DFT results

InPb<sub>3</sub> [Pm-3m, no. 221]
functional: LDA
spin-fluctuation repulsion parameter μₛ: 0.06

Zr<sub>4</sub>Nb<sub>5</sub>WAl<sub>2</sub> [Amm2, no. 38]
functional: LDA
spin-fluctuation repulsion parameter μₛ: 0.41

Th<sub>2</sub>ReTc<sub>2</sub>Al [Cmcm, no. 63]
functional: LDA
spin-fluctuation repulsion parameter μₛ: 0.21